DFT results

Task: estimate the transition-state theory on rev-vdW-DF2//r²SCAN+rVV10 result for the reaction O-H* + BF3 → O-BF2* + HF (first ligand exchange) on α-cristobalite SiO2(101) surface with 4.9 single silanol groups/nm² (slab area 1.63 nm² per cell) (remark: r2SCAN+rVV10 missed its lab check on barriers).
Answer: base-10 logarithm of the forward reaction rate constant (s⁻¹) from the adsorbed complex at 300 °C 7.3 and base-10 logarithm of the forward reaction rate constant (s⁻¹) from the adsorbed complex at 400 °C 7.9

Q: What does transition-state theory on r²SCAN+rVV10 give for the etch step *TaF3 + *F → TaF4(g) (the Ta is an adatom, and takes F from the terrace) on Ta(110) with 3.3 F per nm² on its terrace (1.23 nm² cell) (remark: not checked against measurements; a lower path may exist; the products lie above the transition state)?
A: The log10 of the first-order rate constant for the step from the initial state, in s⁻¹, at 25 °C is -0.7, the log10 of the first-order rate constant for the step from the initial state, in s⁻¹, at 250 °C is 5.3 and the log10 of the first-order rate constant for the step from the initial state, in s⁻¹, at 600 °C is 8.6.

Task: estimate the transition-state theory on rev-vdW-DF2//r²SCAN+rVV10 result for the etch step *NH2 + *NH → *N + NH3(g) (NH3 forming from NH2 and a neighbouring NH; once the site has reacted with 3 HBr) on bare AlN(10-10) (0.93 nm² cell) (remark: not checked against measurements; the initial surface may have a lower form; the products lie above the transition state).
Answer: log10(k/s⁻¹) for barrier crossing at 25 °C -34.1, log10(k/s⁻¹) for barrier crossing at 250 °C -13.6 and log10(k/s⁻¹) for barrier crossing at 600 °C -2.7

Q: What does transition-state theory on HSE06-D3(BJ)//r²SCAN+rVV10 give for the reaction O-H* + Ti(NMe2)4 → O-Ti(NMe2)3* + HNMe2 (first ligand exchange) on hydroxylated hexagonal La2O3(0001) (10.0 OH nm⁻²) (periodic surface cell, 1.20 nm²) (remark: r2SCAN+rVV10 missed its lab check on barriers)?
A: The log10 of the surface reaction rate constant in s⁻¹, starting from the adsorbed state, at 100 °C is 10.8, the log10 of the surface reaction rate constant in s⁻¹, starting from the adsorbed state, at 200 °C is 11.3, the log10 of the surface reaction rate constant in s⁻¹, starting from the adsorbed state, at 300 °C is 11.7 and the log10 of the surface reaction rate constant in s⁻¹, starting from the adsorbed state, at 400 °C is 11.9.

Task: estimate the transition-state theory on r²SCAN+rVV10 result for the ligand transfer O* + TiF4 → O-TiF3* + F*, which hands F to a top Al atom (originally bonded to 3 O) on pristine amorphous Al2O3 surface (1.11 nm^2 surface supercell) (remark: not checked against measurements; a higher saddle may lie on the way; one patch of a glass that a learned potential made).
Answer: log10 of the surface reaction rate constant in s⁻¹ at 150 °C, from the adsorbed state 6.1, log10 of the surface reaction rate constant in s⁻¹ at 250 °C, from the adsorbed state 7.3 and log10 of the surface reaction rate constant in s⁻¹ at 350 °C, from the adsorbed state 8.1

Q: What does transition-state theory on rev-vdW-DF2//r²SCAN+rVV10 give for the reaction CH3* + H* → CH4(g) (recombinative desorption) at facing atoms of two dimer rows (Si-CH3 and Ge-H) on otherwise clean Si(001)-2×1 (slab area 2.36 nm² per cell) (remark: r2SCAN+rVV10 missed its lab check on barriers; a bare dimer is flat rather than buckled in some state; a spin crossing wasn't calculated)?
A: The log₁₀(k/s⁻¹) for barrier crossing at 400 °C is -3.7, the log₁₀(k/s⁻¹) for barrier crossing at 600 °C is 0.3, the log₁₀(k/s⁻¹) for barrier crossing at 800 °C is 2.7 and the log₁₀(k/s⁻¹) for barrier crossing at 1000 °C is 4.4.

Task: estimate the transition-state theory on HSE06-D3(BJ)//r²SCAN+rVV10 result for the reaction O-InEt2* + H2O → O-InEt(OH)* + C2H6 (co-reactant's ligand exchange; following O-H* + InEt3 → O-InEt2* + C2H6; the grafted In is bonded to two O of the surface) on a-InGaZnO4 at a surface coverage of 6.9 OH/nm² (slab area 1.16 nm² per cell) (remark: r2SCAN+rVV10 missed its lab check on barriers; one patch of a glass that a learned potential made; other bonds change too; the barrier may be largely the molecule's release from another site).
Answer: base-10 logarithm of the forward reaction rate constant (s⁻¹) from the adsorbed complex at 300 °C 1.2 and base-10 logarithm of the forward reaction rate constant (s⁻¹) from the adsorbed complex at 400 °C 2.8

Q: What does transition-state theory on ωB97M-V//r²SCAN+rVV10 give for the reaction BH2* → BH* + H* (decomposition of an adsorbed fragment; the group's H moves to a surface Si atom that is two bonds from its site) at two neighbouring atoms of a step's edge (Si-BH2 and bare Si) on otherwise H-terminated 4H-SiC(000-1) with bilayer steps (periodic surface cell, 2.62 nm²) (remark: r2SCAN+rVV10 missed its lab check on barriers; a higher saddle may lie on the way)?
A: The log10 of the rate constant in s⁻¹ at 1100 °C is 10.3, the log10 of the rate constant in s⁻¹ at 1350 °C is 10.7 and the log10 of the rate constant in s⁻¹ at 1600 °C is 10.9.

Q: What does transition-state theory on RPBE//r²SCAN+rVV10 give for the reaction CH3* + H* → CH4(g) (recombinative desorption) at two neighbouring top atoms (In-CH3 and In-H) on H-precovered InN(0001), reaction site excepted (0.75 ML H coverage, 1.30 nm² surface cell) (remark: r2SCAN+rVV10 missed its lab check on barriers)?
A: The log10 of the rate constant in s⁻¹ at 400 °C is -0.1, the log10 of the rate constant in s⁻¹ at 550 °C is 2.2 and the log10 of the rate constant in s⁻¹ at 700 °C is 3.8.

Q: What does transition-state theory on rev-vdW-DF2//r²SCAN+rVV10 give for the etch step (*N)ZrF3 + HF(g) → *NH + ZrF4(g) (HF breaking the last Zr-N back bond; once the site has reacted with 2 HF; Zr in place of the reacting Si atom; the site also has a dative bond to *NH2) on β-phase Si3N4 (0001) surface functionalized with NH2 at 6.0 groups/nm² and NH at 6.0 groups/nm² (supercell cross-section 1.50 nm²) (remark: r2SCAN+rVV10 missed its lab check on barriers)?
A: The log10 k (k in s⁻¹, reaction from the adsorbed state, 25 °C) is -6.2, the log10 k (k in s⁻¹, reaction from the adsorbed state, 250 °C) is 1.9 and the log10 k (k in s⁻¹, reaction from the adsorbed state, 600 °C) is 6.2.

Task: estimate the transition-state theory on RPBE//r²SCAN+rVV10 result for the ligand transfer O* + COF2 → O-COF* + F*, which hands F to a top Y atom (originally bonded to 5 O) on clean Y2O3(111), bixbyite (D5_3) structure (1.94 nm^2 surface supercell) (remark: not checked against measurements; a higher saddle may lie on the way; the saddle covers only a later part of the step).
Answer: log10 of the surface reaction rate constant in s⁻¹ at 150 °C, from the adsorbed state 6.9, log10 of the surface reaction rate constant in s⁻¹ at 250 °C, from the adsorbed state 8.2 and log10 of the surface reaction rate constant in s⁻¹ at 350 °C, from the adsorbed state 9.1

Q: What does transition-state theory on HSE06-D3(BJ)//r²SCAN+rVV10 give for the reaction S-H* + WF6 → S-WF5* + HF (first ligand exchange) on Ge(100)-2×1 covered by SH and H (one each per dimer), same-side SH arrangement along the dimer row (periodic surface cell, 1.28 nm²) (remark: r2SCAN+rVV10 missed its lab check on barriers)?
A: The log10 of the surface reaction rate constant in s⁻¹, starting from the adsorbed state, at 300 °C is 2.0 and the log10 of the surface reaction rate constant in s⁻¹, starting from the adsorbed state, at 400 °C is 3.2.